theta-Al₂O₃, V_Al center, on Al bonded to 4 O at 1.77 Å on average, magnetization 2 μB per cell at charge -1 and 1 μB per cell at charge -2, not the lowest-energy form at charge -2; r2SCAN (remark: such values missed their lab check); relaxation energy (charge -1, from the geometry of charge -2) 0.79 eV; Huang Rhys factor (charge -1, from the geometry of charge -2) 11; effective phonon energy (charge -1, along the -1/-2 configuration coordinate) 58 meV; relaxation energy (charge -2, from the geometry of charge -1) 0.85 eV; Huang Rhys factor (charge -2, from the geometry of charge -1) 12; effective phonon energy (charge -2, along the -1/-2 configuration coordinate) 60 meV